Simulation summary

InGaZnO4 (amorphous, low density, 4.75 g/cm³), O atom (bonded to 2 In, 1 Ga and 1 Zn; 3.03 Å from the defect) at an O vacancy (charge 0; the missing O was bonded to 2 Ga and 1 Zn; nearest metals Ga at 2.1 Å, Ga at 2.4 Å, Zn at 2.6 Å, In at 3.6 Å and In at 3.6 Å); r²SCAN (remark: not checked against measurements; a learned potential made the glass; with the core hole its sign may differ); initial-state O 1s core-level binding energy shift relative to the O average in the defect-free film: 0.84 eV; initial-state oxygen 1s core-electron binding energy minus that of the same atom without the defect: -0.10 eV